CoNi2Sb (space group P4/mmm), Pb substituting for Sb, 1 in 8; r2SCAN+SOC; density of states within about 0.4 eV of the Fermi energy: 0.871 states/eV per atom
Cd2Zn5HgS2Te6 (space group Amm2); DFT-HSE06 (remark: doubtful: it includes the strain energy of another functional's geometry); E_mix (ref. CdHg3STe3 and CdZn3STe3, both Pmm2): 0.919 meV atom⁻¹